DFT results

compound  symmetry  system  theory  remark  result
gas-phase reaction CH2CHCHCH2 → CH2CHCCH + H2  -  -  r2SCAN+rVV10//PBE0-D3(BJ)  not checked against measurements  reaction enthalpy at 298 K 191.7 kJ/mol
o-HfO$_2$  No. 29  N atom occupying an O lattice site, energetically preferred configuration in each charge state  HSE  not checked against measurements  change in formation energy at a hydrostatic volume change of -1.5% (charge -1, Fermi level at the valence band top) 60 meV; change in formation energy at a hydrostatic volume change of +1.5% (charge -1, Fermi level at the valence band top) -51 meV; change in formation energy at -2% biaxial strain in the (001) plane (charge -1, Fermi level at the valence band top) 53 meV; change in formation energy at +2% biaxial strain in the (001) plane (charge -1, Fermi level at the valence band top) -47 meV; change in formation energy at -1% strain under uniaxial stress along [100] (charge -1, Fermi level at the valence band top) -14 meV; change in formation energy at +1% strain under uniaxial stress along [100] (charge -1, Fermi level at the valence band top) 16 meV
amorphous-phase InGaZnO$_4$  -  O atom (bonded to 1 In, 1 Ga and 1 Zn; to 1 In, 1 Ga and 2 Zn without the defect; 2.51 Å from the defect) at an O vacancy (charge 0; the missing O was bonded to 3 In and 1 Ga; nearest metals In at 1.5 Å, In at 2.1 Å, Ga at 2.5 Å, In at 2.8 Å and Ga at 3.5 Å)  r²SCAN  not checked against measurements; a learned potential made the glass; with the core hole its sign may differ  initial-state O 1s binding-energy shift (relative to its element's mean in the defect-free film) 0.02 eV; initial-state O 1s binding-energy shift (relative to the same atom without the defect) 0.23 eV
(111) surface of TiN with a full oxygen overlayer where the next nitrogen layer would lie and hydrogen on every third oxygen atom  -  F atom (in C4HF5, which has no bond to the surface; bonded to C; F-C 1.34 Å) of reacted hexafluorobutadiene (split into C4HF5 (with H from the slab, with no bond to the surface) and HF (with H from the slab, with no bond to the surface)), areal coverage of 1.08 per square nanometer  r2SCAN on r2SCAN+rVV10 geometries  an idealized termination; other products may be lower; a charge-transfer final state, so the main line may lie higher  Bader charge of F (with the core hole, counting its charge) 0.02 e; adsorbate's gain of Bader electrons with the core hole (which overstates the charge transfer) 0.46
SiO2  -  recoiling O atom, α-quartz structure, bonded to 2 Si, 180-atom cell at 0 K, kicked about 3° off the line of one of its bonds, away from that neighbour, 43° from pointing at a bonded neighbour, 109° from the c axis, on a line that passes 1.1 Å from the Si atom 1.2 Å ahead, one trajectory after a recoil of 18.8 eV  r2SCAN molecular dynamics  -  kinetic energy of the struck atom (at 29.12 fs) 1.35 eV; kinetic energy of the struck atom (at 41.32 fs) 0.35 eV; kinetic energy of the struck atom (at 62.85 fs) 0.76 eV; kinetic energy of the struck atom (at 94.82 fs) 0.08 eV; kinetic energy of the struck atom (at 141.58 fs) 0.19 eV; kinetic energy of the struck atom (at 211.02 fs) 0.01 eV
gaseous Co(SiH3)(CO)3  -  name: tricarbonyl(silyl)cobalt  ωB97X-D3(BJ)  -  largest C-Co-Si angle 154 degrees
bixbyite In$_2$O$_3$  No. 206  pair made of a Si atom occupying an In lattice site and a Ge atom occupying an In lattice site, charge +2, on the In site with 6 O at 2.13 to 2.23 Å, atom: Ge with 5 O at 1.82 to 2.10 Å, part of the defect  r²SCAN  -  Bader charge of Ge (ground state) 2.43 e
solid LaF$_3$  P-3c1  etch reaction LaF3(s) + 2 Hhfac(g) → LaF(hfac)2(g) + 2 HF(g)  HSE06-D3(BJ)//r2SCAN+rVV10  only r2SCAN+rVV10 has a lab check's verdict  overall reaction energy per atom removed 3.39 eV
Ti-substituted Pca2₁ Hf$_{0.5}$Zr$_{0.5}$O$_2$, 6.25% of cation sites  -  lattice-matched to the polar phase's (001) plane under +1% biaxial strain, own minimum-energy orientation, cation disorder from a single Hf$_{15}$Zr$_{15}$Ti$_2$O$_{64}$ SQS  LDA  not checked against measurements  theoretical band gap (counting any defect levels) 3.04 eV
a-In-Zn-O (cation ratio In:Zn = 1:1)  -  O atom (bonded to 2 In and 1 Zn at 1.93 to 2.18 Å), quenched sample no. 1, free of defects  r2SCAN with semicore states  such values missed their lab check; a learned potential made the glass  quadrupole coupling C_Q of ¹⁷O -5.80 MHz
oxygen vacancy in amorphous mixed In–Zn oxide, metal ratio In:Zn = 1:3  -  27 potential electron traps sampled, Fermi level at the conduction band bottom  DD-PBE0  a learned potential made the glass; not checked against measurements  share of sites whose stable charge is 0 59 %; share of sites whose stable charge is +2 41 %
reaction Si(SiH$_3$)F$_2$-SiH$_3$ + HF (Si-Si cleavage, aqueous, Si cluster model)  -  no further explicit waters, etchant at 1 mol/L, direct path with no adduct  DLPNO-CCSD(T)/CBS//B3LYP-D4 plus ωB97M-V/SMD solvation  this method missed its lab check  Gibbs energy barrier at 25 °C (largest rise from the reactants or any minimum reached first) 180.0 kJ/mol; log10 of the Eyring rate per bond in s⁻¹ (25 °C, 1 mol/L of etchant) -18.7